Calculations on Ba3La2C5O15F2 (space group C2/m) with r²SCAN yield an electronic permittivity of 2.96, an ionic permittivity of 7.77, a refractive index of 1.72, a birefringence of 0.155, a reflectance below the gap of 0.070 and an electronic polarisability of 34.2 Å³ per formula unit.